Computed values

## H-terminated Si(001)-(2×1) under +3.0% in-plane strain, neutral S atom on Si's site, 2.51 nm² simulation cell
HSE06-D3(BJ)//r²SCAN+rVV10 results
remark: r2SCAN+rVV10 missed its lab check; includes a rearrangement of the surface; its electronic state is in doubt; may include the trapping of the dopant's carrier
segregation energy from the ninth atomic layer to the second atomic layer (negative if favourable): -0.61 eV
segregation energy from the ninth atomic layer to the fourth atomic layer (between the dimer rows) (negative if favourable): 0.07 eV